SnAuLa [P63mc]
functional: r²SCAN
energy of formation: -0.96 eV per atom

NaBiS2 [I41/amd]
functional: PBE
energy of formation: -0.73 eV per atom

MnSr2Ge2O7 [P-421m]
functional: r2SCAN+U
energy of formation: -2.51 eV per atom

Nb2Tl2F11 [I4/mmm]
functional: r²SCAN
energy of formation: -2.96 eV per atom

LiNaSiH6 [P-31c]
functional: r²SCAN
energy of formation: -0.17 eV per atom

Nb2NS2 [P63/mmc]
functional: r2SCAN+rVV10
energy of formation: -1.20 eV per atom

pyrochlore bismuth iridate
functional: r²SCAN
energy of formation: -1.11 eV per atom

Pd2NiF6 [P42/mnm]
functional: r2SCAN+U
energy of formation: -1.70 eV per atom

FeGdPO [P4/nmm]
functional: r²SCAN
energy of formation: -2.04 eV per atom

PtNaSi [P213]
functional: r²SCAN
energy of formation: -0.51 eV per atom

MoFe4MgO8 [C2/m]
functional: r2SCAN+U
energy of formation: -1.90 eV per atom

Al4MoTi4 [P4/mmm]
functional: r²SCAN
energy of formation: -0.39 eV per atom